Calculated properties

Formula & Case & Functional & Remark & Mean energy of the second-lowest majority-spin Ti d level in the conduction band (above the valence band edge) [eV] & Bottom of the second-lowest majority-spin Ti d level in the conduction band (above the valence band edge) [eV] & Top of the second-lowest majority-spin Ti d level in the conduction band (above the valence band edge) [eV] & Filling of the second-lowest majority-spin Ti d level in the conduction band [%] & Share on Ti of the second-lowest majority-spin Ti d level in the conduction band [%] \\
\hline
InGaZnO4 in the R3m structure with 25% Ti occupancy of the In positions (dopant density 3.1×10²¹ cm⁻³) & crystal with Ga and Zn in separate layers, periodic array of neutral dopants, at the undoped r2SCAN lattice, no spin-orbit coupling & DFT-r2SCAN & not checked against measurements; dopant states pin the Fermi level, so the carrier count is an estimate & 3.46 & 3.27 & 3.57 & 0.0 & 78 \\
Ti-doped ZnO (P63mc, 6.25% of Zn sites substituted, 2.6×10²¹ cm⁻³) & periodic array of neutral dopants, at the undoped r2SCAN lattice, no spin-orbit coupling & HSE06 on r2SCAN geometries & not checked against measurements & 4.65 & 4.61 & 4.70 & 0.0 & 82 \\